{"formula": "Au3AgCs6I2", "sg": "C2, monoclinic", "xc": "HSE", "mean distance from Au to its 6 nearest neighbours [Å]": 3.785, "mean distance from Ag to its 6 nearest neighbours [Å]": 3.881}
{"formula": "Cs6Ag3AuI2", "sg": "C2", "xc": "HSE", "mean distance from Au to its 6 nearest neighbours [Å]": 3.807, "mean distance from Ag to its 6 nearest neighbours [Å]": 3.912}
{"formula": "Au2CuBa4", "sg": "C2/m, monoclinic", "xc": "r²SCAN", "mean distance from Au to its 6 nearest neighbours [Å]": 3.185, "mean distance from Cu to its 6 nearest neighbours [Å]": 3.130}
{"formula": "Au6Ni2PdAgSr2", "sg": "C2, monoclinic", "xc": "r²SCAN", "mean distance from Au to its 6 nearest neighbours [Å]": 2.749, "mean distance from Ni to its 6 nearest neighbours [Å]": 2.697}